Computed values

NbSeF9 [R3]; DD-RSH-CAM with spin-orbit coupling; calculated minimum direct energy gap less the fundamental gap with the dielectric-dependent range-separated hybrid DD-RSH-CAM 0.00 eV
tetragonal SiTe₂ [I4̄2d, No. 122]; DD-RSH-CAM with spin-orbit coupling; calculated minimum direct energy gap less the fundamental gap with the dielectric-dependent range-separated hybrid DD-RSH-CAM 0.61 eV
monoclinic CuLuSe₂ [C2/m, No. 12]; DD-RSH-CAM with spin-orbit coupling; calculated minimum direct energy gap less the fundamental gap with the dielectric-dependent range-separated hybrid DD-RSH-CAM 0.08 eV
Zn2Sn2SbP3 [C2]; DD-RSH-CAM with spin-orbit coupling; calculated minimum direct energy gap less the fundamental gap with the dielectric-dependent range-separated hybrid DD-RSH-CAM 0.00 eV
orthorhombic perovskite ZrSrO₃ [Pnma, No. 62]; DD-RSH-CAM with spin-orbit coupling; calculated minimum direct energy gap less the fundamental gap with the dielectric-dependent range-separated hybrid DD-RSH-CAM 0.05 eV
orthorhombic CuSr₂LiAs₂ [Pmmn, No. 59]; DD-RSH-CAM with spin-orbit coupling; calculated minimum direct energy gap less the fundamental gap with the dielectric-dependent range-separated hybrid DD-RSH-CAM 0.00 eV
monoclinic Al₂GaN₃ [Cc, No. 9]; DD-RSH-CAM with spin-orbit coupling; calculated minimum direct energy gap less the fundamental gap with the dielectric-dependent range-separated hybrid DD-RSH-CAM 0.00 eV
rhombohedral ZnRb₂SiH₆ [R3̄m, No. 166]; DD-RSH-CAM with spin-orbit coupling; calculated minimum direct energy gap less the fundamental gap with the dielectric-dependent range-separated hybrid DD-RSH-CAM 0.13 eV
tetragonal VO₅As [P4/n, No. 85]; DD-RSH-CAM with spin-orbit coupling; calculated minimum direct energy gap less the fundamental gap with the dielectric-dependent range-separated hybrid DD-RSH-CAM 0.23 eV
hexagonal B₆O₃N₄ [P6₃/m, No. 176]; DD-RSH-CAM; calculated minimum direct energy gap less the fundamental gap with the dielectric-dependent range-separated hybrid DD-RSH-CAM 0.00 eV
monoclinic Ga₂Cu₂Li₄Cs₄Se₅S₃ [P2, No. 3]; DD-RSH-CAM with spin-orbit coupling; calculated minimum direct energy gap less the fundamental gap with the dielectric-dependent range-separated hybrid DD-RSH-CAM 0.00 eV
tetragonal AgYTe₂ [P4̄2₁m, No. 113]; DD-RSH-CAM with spin-orbit coupling; calculated minimum direct energy gap less the fundamental gap with the dielectric-dependent range-separated hybrid DD-RSH-CAM 0.03 eV
monoclinic In₄Sc₆AuAg₄Li₅O₂₀ [C2/m, No. 12]; DD-RSH-CAM with spin-orbit coupling; calculated minimum direct energy gap less the fundamental gap with the dielectric-dependent range-separated hybrid DD-RSH-CAM 0.09 eV
rutile SnO₂; DD-RSH-CAM with spin-orbit coupling; calculated minimum direct energy gap less the fundamental gap with the dielectric-dependent range-separated hybrid DD-RSH-CAM 0.00 eV
rhombohedral NdCsTe₂ [R3̄m, No. 166]; DD-RSH-CAM (remark: 4f levels left out); calculated minimum direct energy gap less the fundamental gap with the dielectric-dependent range-separated hybrid DD-RSH-CAM 0.76 eV
CuZn2AlTe4 [I-42m]; DD-RSH-CAM with spin-orbit coupling; calculated minimum direct energy gap less the fundamental gap with the dielectric-dependent range-separated hybrid DD-RSH-CAM 0.00 eV
lithium niobite (NbLiO₂); DD-RSH-CAM with spin-orbit coupling; calculated minimum direct energy gap less the fundamental gap with the dielectric-dependent range-separated hybrid DD-RSH-CAM 0.00 eV
GaAlO3 [R3c]; DD-RSH-CAM with spin-orbit coupling; calculated minimum direct energy gap less the fundamental gap with the dielectric-dependent range-separated hybrid DD-RSH-CAM 0.07 eV
tetragonal Al₄CdAs₄Te [I4̄, No. 82]; DD-RSH-CAM with spin-orbit coupling; calculated minimum direct energy gap less the fundamental gap with the dielectric-dependent range-separated hybrid DD-RSH-CAM 0.19 eV
monoclinic GaMg₂Sr₂LiN₄ [C2/m, No. 12]; DD-RSH-CAM with spin-orbit coupling; calculated minimum direct energy gap less the fundamental gap with the dielectric-dependent range-separated hybrid DD-RSH-CAM 0.00 eV
cubic RbF [Pm3̄m, No. 221]; DD-RSH-CAM with spin-orbit coupling; calculated minimum direct energy gap less the fundamental gap with the dielectric-dependent range-separated hybrid DD-RSH-CAM 0.00 eV
rhombohedral Sn₂CaLi₂Te₄ [R3̄m, No. 166]; DD-RSH-CAM with spin-orbit coupling; calculated minimum direct energy gap less the fundamental gap with the dielectric-dependent range-separated hybrid DD-RSH-CAM 0.00 eV
trigonal Hf₄Sc₂SrS₁₂ [P3̄1m, No. 162]; DD-RSH-CAM with spin-orbit coupling; calculated minimum direct energy gap less the fundamental gap with the dielectric-dependent range-separated hybrid DD-RSH-CAM 0.64 eV
monoclinic Ba₃NF₃ [P2₁/m, No. 11]; DD-RSH-CAM with spin-orbit coupling; calculated minimum direct energy gap less the fundamental gap with the dielectric-dependent range-separated hybrid DD-RSH-CAM 0.32 eV